Simulation summary

Compound, Symmetry, System, Functional, Remark, Result
amorphous Ga2O3, -, "Ga atom (bonded to 4 O; 3.66 Å from the defect) at interstitial H (charge -1; as H on metal; nearest metals Ga at 1.6 Å, Ga at 2.0 Å, Ga at 3.1 Å, Ga at 3.6 Å and Ga at 3.6 Å)", LAK on r2SCAN geometries, such values missed their lab check; a learned potential made the glass; usually not the lowest form at this charge, ⁷¹Ga quadrupole coupling constant (C_Q) 16.3 MHz
anatase TiO2(101) covered with 10.3 F per nm², -, "reaction Ti* + 4 F* + 3 H(Me2amd)(g) → Ti vacancy + TiF(Me2amd)3(g) + 3 HF(g) (Me2amd = N,N'-dimethylacetamidinate) at a top Ti atom (originally bonded to 4 O and 2 F), 1.16 nm² cell", RPBE//r2SCAN+rVV10, r2SCAN+rVV10 missed its lab check on which materials etch, overall ΔE per removed atom 4.29 eV
the reaction MoH2(EtCp)2* → MoH(EtCp)2* + H* on Mo(110) precovered with 9.1 H per nm², -, 1.75 nm² cell, harmonic transition-state theory on RPBE//rev-vdW-DF2, "may be too fast, as any rise to the separated fragments isn't counted", "common logarithm of the reaction probability per surface collision from the gas phase at 300 °C, layer blocking not included 0.0"
"Be-substituted InAlP2 (P-4m2, 3.12% of Al atoms replaced, dopant density 3.4×10²⁰ cm⁻³)", -, "ordered alloy, periodic array of neutral dopants, at the undoped r2SCAN lattice, no spin-orbit coupling", LAK on r2SCAN geometries, the same calculation in HSE06 missed its lab check, free-hole optical mass m_opt 0.638 m0; ω_p (unscreened) 0.857 eV
GaAs (F-43m) at a substitutional Mn doping level of 6.9×10²⁰ cm⁻³ (Ga-site dopant fraction x = 3.12%), -, "periodic array of neutral dopants, at the undoped r2SCAN lattice, site symmetry -43m, no spin-orbit coupling", LAK on r2SCAN geometries, the same calculation in HSE06 missed its lab check, theoretical change in E_g with doping (host-like valence edge to host-like conduction edge) -0.040 eV
reaction Ir(cod)(Cp)* → Ir(Cp)* + cod* on Ir(211) precovered with 5.5 H per nm², -, "1.82 nm² cell, cod: 1,5-cyclooctadiene", rev-vdW-DF2, "this method missed its lab check on clean surfaces' barriers; the barrier may be far too high, as the path may not begin at the reactant's lowest pose; the clean surface was searched harder than the layer; DFT didn't follow the whole path; the clean surface's value is doubtful", "coverage-induced shift of the transition-state energy from its clean-surface value, both relative to the gas phase -1.45 eV"
amorphous Al3O3N, -, "reaction Al-O + H2 → Al-H + H-O of one molecule with one Al-O bond, at one 1.79 Å bond picked as typical, with the attacked Al bonded to 2 O and 2 N, and the leaving O to 3 Al at angles of 119° and 139° to the bond", rev-vdW-DF2 on r2SCAN+rVV10 geometries, "barely checked against measurements; a learned potential made the glass; other bonds change too; probably about 0.2 eV too low, to judge by coupled cluster on molecules; the search is unsure in glasses with a metal; the attacked bond doesn't fully break", TS energy (relative to the isolated molecule and bare glass) 2.67 eV
cubic AuAl2, Fm-3m, "Zn diffusion via vacancies, on Al's site, paired with a vacancy of Al, rich limits set by the pure elements or spontaneous vacancies, ignoring other compounds", optB86b-vdW on r2SCAN geometries, the same calculation in r2SCAN missed its lab check; diffusion in real samples may be far faster, Q with thermal equilibrium vacancies (Au-rich limit) 1.99 eV; Q with thermal equilibrium vacancies (Al-rich limit) 2.65 eV
monoclinic HfO2, P21/c, "S on O's site next to Zr on Hf's site, charge +1, spin 1/2, on the O site with 3 Hf at a mean 2.08 Å, about C1 symmetry", DD-PBE0 on HSE06 geometries, this charge is never the stable one, net spin magnetization summed over all Hf sites 0.00 electrons; net spin magnetization summed over all O sites 0.43 electrons; net spin magnetization summed over all S sites 0.54 electrons; net spin magnetization summed over all Zr sites 0.02 electrons
amorphous Ga-Zn oxide (Ga:Zn = 2:1), -, "O vacancy with one H 3.0 Å away (charge 0; as H on metal; the missing O was bonded to 2 Ga and 2 Zn; the metals nearest to the vacant site are Ga at 1.9 Å, Zn at 2.1 Å, Ga at 2.1 Å, Zn at 3.2 Å and Ga at 3.2 Å)", HSE06 on r2SCAN geometries, not checked against measurements; a learned potential made the glass; this form is never the stable one in HSE06, "root-mean-square width of the entire electron spin resonance spectrum arising from indium, gallium and hydrogen hyperfine interactions 95.4 mT; RMS field spread σ_B of the whole In, Ga and H EPR hyperfine pattern about its center of gravity (largest single-nucleus contribution excluded) 3.2 mT; spin-density participation ratio normalised to a cell of about 170 atoms 0.029"
α-Al2O3, R-3c, P in an interstitial position, r2SCAN with HSE06 band edges, a lower state may be missing; the guest may have taken a host atom's site, lower end of the stable charge-state range -3 e
"wurtzite GaN alloyed with Be and Zr at 25% and 25% of the cation sites, respectively", -, "stress-free, one quasi-random Ga24Be12Zr12N48 cell", r2SCAN+rVV10, this method missed its lab check, "electronic dielectric constant in the basal plane 6.14; ε_∞,∥ 6.27"
"Si-Si bond of Si(OH)2-Si on an edge of an H-terminated ten-atom silicon cluster (a (100) surface model), oxidized by H2O2 in the presence of F⁻ in water", -, "3 further explicit waters, etchant at 1 mol/L, its parts already together, multistep oxidation", ωB97M-V/C-PCM//B3LYP-D4, this method missed its lab check, ΔG‡ at 25 °C (maximum rise in G from the reactants or any prior minimum) 58.2 kJ mol⁻¹; log10 of the Eyring rate constant per bond (s⁻¹) at 25 °C and 1 M preassociated etchant 2.6
hexagonal NbB2, P6/mmm, In in an interstitial position, RPBE on r2SCAN geometries, not checked against measurements; it pushes an atom of B off its site, E_sol(In) vs. bulk In 12.03 eV
gas-phase protolysis Pt(acac)2 + (CH3)3CNH2 → Pt((CH3)3CNH)(acac) + Hacac, -, "Hacac: acetylacetone (enol), acac: acetylacetonate", r2SCAN-D4//ωB97X-D3(BJ), the same calculation in ωB97M-V missed its lab check on transition metals' reaction enthalpies, enthalpy change of the reaction at 298 K 136.5 kJ mol⁻¹
ferroelectric o-phase (Pca21) HfO2 (111) layer between two grounded Ru (0001) contacts, -, "6 cation planes thick, hcp Ru strained to fit the film, abrupt single-domain model, polarization counted from cubic fluorite, polarized from bottom to top, with one O vacancy just under cation plane 2 from the bottom (by its place in the cubic fluorite), on a site that is threefold in the bulk, one per 45 Å², neutral cell", r2SCAN+rVV10, not checked against measurements; includes a local reversal of the film's polarization; the defect may be spread over several sites; includes a slide or shear of the stack, "defect formation energy of the vacancy (chemical potential from O2 at 0 K, no correction applied) 5.37 eV"
bare ZnS(110) (zinc-blende phase), -, "etch step *ZnCl + HCl(g) → *ZnCl-Cl + H (on 1 S) (HCl splitting its H-Cl bond; once the site has reacted with 1 HCl), 1.22 nm² cell", rev-vdW-DF2//r2SCAN+rVV10, not checked against measurements; other bonds change too, "relative energy of the most energetically favourable product found for the same dissociation (separated reactants taken as zero, bonding possibly unlike that in the equation) -0.42 eV"
hexagonal MoP, P-6m2, "Y dopant on a Mo site, rich limits set by the pure elements or spontaneous vacancies, ignoring other compounds", RPBE on r2SCAN geometries, not checked against measurements, heat of solution of bulk yttrium at the Mo-rich limit 0.52 eV; heat of solution of bulk yttrium at the P-rich limit -0.73 eV
tetragonal HfSiO4, I4_1/amd, "Si–Si complex (Si_Hf–Si_Hf), charge -1, spin 1/2, about C1 symmetry, nucleus: O with 2 Si at 1.60 to 1.63 Å, 2.75 Å from the atom with the most spin", DFT-HSE06, this charge is never the stable one, spin-up minus spin-down p occupation in the atom's PAW sphere 0.029 electrons
the reaction AlBr2Cl* → AlBr2* + Cl* on Al-terminated D023-ZrAl3(110), -, -, harmonic transition-state theory on r2SCAN+rVV10//rev-vdW-DF2, the same calculation in rev-vdW-DF2 missed its lab check on barriers, "log10(k_f/s⁻¹) at 200 °C 11.6; log10(k_f/s⁻¹) at 300 °C 11.8; log10(k_f/s⁻¹) at 400 °C 12.0; log10 k_b (s⁻¹ per site, unit coverages) at 300 °C 11.0; log10 of the reaction probability per gas-surface collision at 300 °C 0.0"
"NH2- and NH-bearing amorphous Si3N4 in reconstructed form, with HCl added at 3.4 per nm²", -, "recoil ejection of SiCl(NH2) from the surface, kick along the outward normal to the group SiCl(NH2) as a whole, which has 2 Si-N bonds to the surface and whose Si lies 1.89 Å below the highest atom, 1.16 nm² cell at 0 K, one trajectory after a recoil of 17.62 eV", r2SCAN molecular dynamics, a learned potential made the glass, out-of-plane translational kinetic energy of the SiCl(NH2) group at time 92.47 fs 3.22 eV; out-of-plane translational kinetic energy of the SiCl(NH2) group at time 110.47 fs 3.16 eV; out-of-plane translational kinetic energy of the SiCl(NH2) group at time 127.6 fs 3.13 eV
"cleavage of chlorine from surface-bound CH3Cl, with CH3 and Cl both staying adsorbed, on Ni2Al3(10-11) terminated by aluminum", -, -, optB88-vdW//rev-vdW-DF2, the same calculation in rev-vdW-DF2 missed its lab check, E_a from the adsorbed reactant 0.19 eV; E_TS relative to the gas-phase reactant -0.29 eV
cassiterite (SnO2), -, "Mg in an interstitial position, charge +2, no free-carrier scattering, 1e20 defects/cm³", HSE06 (partly with r2SCAN force constants) + T-matrix and Boltzmann transport, the same calculation in r2SCAN missed its lab check on dopants that give free carriers; the defect's scattering is probably a little low, "average phonon-defect relaxation rate 1/τ at 1.5 THz, force-constant change only 2.2 ns⁻¹; average phonon-defect relaxation rate 1/τ at 2 THz, force-constant change only 8.9 ns⁻¹; average phonon-defect relaxation rate 1/τ at 3 THz, force-constant change only 70 ns⁻¹; average phonon-defect relaxation rate 1/τ at 4 THz, force-constant change only 87 ns⁻¹; average phonon-defect relaxation rate 1/τ at 6 THz, force-constant change only 110 ns⁻¹; average phonon-defect relaxation rate 1/τ at 8 THz, force-constant change only 120 ns⁻¹"
the reaction Si3H8* → SiH3SiH2* + SiH3* on Ru/Si-terminated CsCl-type RuSi(110) precovered with 7.2 Cl per nm², -, 0.97 nm² cell, optB88-vdW//rev-vdW-DF2, "not checked against measurements; the surface itself rearranges; the layer rearranges into a higher form than its reference, and a lower one may exist; it may split as it lands; an adsorbate has partly split", reaction energy with each species adsorbed separately 0.04 eV